Simulation summary

With WC, we obtain for orthorhombic ordered Zn₀.₅Cd₀.₅B₂H₈ [Cmm2] a theoretical E_g^dir of 3.744 eV.
Calculations on Na6PBi [R-3m] (+3.6% biaxial strain in the (0001) plane) with HSE06 yield a theoretical E_g^dir of 0.338 eV.
Calculations on orthorhombic ordered AlP₀.₂₅As₀.₇₅ [Pmm2] with PBEsol+D3(BJ) yield a theoretical E_g^dir of 1.242 eV.
With HSE06@PBE, we obtain for monoclinic ordered Sn₀.₅Ge₀.₂₅Si₀.₂₅O₂ [C2] (-3% [100] uniaxial strain) a theoretical E_g^dir of 4.402 eV.